Calculated properties

Within optB88-vdW//rev-vdW-DF2, HCOOH* → CHOH* + O* on Ru(0001) precovered with 2.0 CH2CHCHCH2/nm² (A = 1.02 nm²) (remark: the same calculation in rev-vdW-DF2 missed its lab check on clean surfaces' barriers; any barrier to entering the layer is left out) is found to have an E_a,app (from the gas-phase reactant) of -0.13 eV. the reaction N2H4* → 2 NH2* on Ir(111) precovered with 1.9 hfac per nm² (1.61 nm² cell, hfac: hexafluoroacetylacetonate) was studied in RPBE//rev-vdW-DF2 (remark: the barrier may be too low, as DFT didn't follow the whole path; any barrier to entering the layer is left out), where its E_a,app (from the gas-phase reactant) equals -0.41 eV.